DFT results

Q: What does PBEsol give for the (11-20) surface of Hg2SeTe (R3m) (9.0 Å film)?
A: The avg. NN distance r<sub>NN</sub> is 2.652 Å, the height difference between the highest and lowest nuclei in the film is 7.505 Å and the shortest interatomic distance is 2.605 Å.

Q: What does PBE give for the (010) surface of Ru2PAs (Pmc21) (19.4 Å film)?
A: The avg. NN distance r<sub>NN</sub> is 2.305 Å, the height difference between the highest and lowest nuclei in the film is 18.14 Å and the shortest interatomic distance is 2.195 Å.

Task: estimate the PBEsol result for monoclinic tungsten diphosphide(110) (slab thickness = 11.6 Å).
Answer: avg. NN distance r<sub>NN</sub> 2.369 Å, height difference between the highest and lowest nuclei in the film 10.70 Å and shortest interatomic distance 2.183 Å

Q: What does PBEsol give for AlCoFeNi(110) (P4mm) (slab thickness = 8.1 Å)?
A: The avg. NN distance r<sub>NN</sub> is 2.389 Å, the height difference between the highest and lowest nuclei in the film is 6.427 Å and the shortest interatomic distance is 2.299 Å.